Computed values

(101) face of alpha-cristobalite SiO$_2$ carrying 4.9 hydroxyls per square nanometre as single silanols, Mo atom (in C6H18MoN3; bonded to 3 N, and to O of the surface) of the adsorbed product of the step O-H* + Mo(NMe2)4 → O-Mo(NMe2)3* + HNMe2, θ = 0.61 nm⁻²
functional: PBEsol ΔSCF on r²SCAN+rVV10 geometries
remark: not checked against measurements; the product may have lower forms; less sure for a transition metal in a compound
core-level Mo 3d5/2 binding-energy shift (relative to Mo bonded to 4 N in gaseous Mo(NMe2)4): 1.02 eV